First-principles data

Li₆UO₆ in R3̄m, rhombohedral, (0001)-plane biaxial strain: +3%, cell clamped out of plane / PBEsol (remark: without LO-TO splitting) / maximum zone-center phonon frequency (no LO-TO splitting) 682 cm⁻¹
NiIn₄ in Im3̄m, cubic / PBEsol+DMFT / largest screened d-shell local moment in the paramagnetic phase 0.055 Bohr magnetons / largest instantaneous d-shell magnetic moment 0.960 Bohr magnetons / quasiparticle mass enhancement 1.100
La₂GaAl₂Sn in P6̄m2, hexagonal, P6̄m2 ordered phase, 25% dissimilar pairs / PBEsol / density of states within about 0.4 eV of the Fermi energy 0.525 states/eV per atom
Ba4Al6O12Te in I-43m / r²SCAN / V/N 19.3 Å³/atom
Ti₃RuZn₂ in I4/mmm, tetragonal, I4/mmm ordered phase, 67% dissimilar pairs / LDA (remark: doubtful: it includes the strain energy of another functional's geometry) / energy relative to the ordered P4/mmm structure 48.63 meV atom⁻¹
ScCu₃P₂ in P3̄m1, trigonal / r²SCAN / E_form -0.57 eV/atom
WCrO₆ in P4/nmm, tetragonal / PBEsol / V/N 13.9 Å³/atom
Cr₂B in Fddd, orthorhombic, uniaxial strain ε = +3% along [100] / r2SCAN+rVV10 (remark: doubtful: the average over energy may be far from the value at the Fermi level itself, and can even change the other way) / density of states within about 0.4 eV of the Fermi energy 0.762 states/eV per atom
WAs in Pnma / PBEsol / V/N 16.0 Å³/atom
CaAgSb in P-6m2 / WC / density of states within about 0.2 eV of the Fermi energy 0.195 states/eV per atom
Ge4SeTe3 in Pm, +0.8% uniaxial strain along [100] / rev-vdW-DF2 / strain energy per atom 8.189 meV atom⁻¹ / applied uniaxial stress (σ > 0 for tension) 1.012 GPa
NbNi₅Pd₃ in Imm2, orthorhombic / MACE-MPA-0 (machine-learned potential) / shear modulus (VRH average) 79.42 GPa / E_Hill 209.2 GPa / Poisson's ratio (Voigt–Reuss–Hill average) 0.317 / aggregate compressional wave velocity VP 5.487 km s⁻¹ / shear sound speed (polycrystalline) 2.838 km s⁻¹ / elastic-constant Debye temperature TD 400.2 K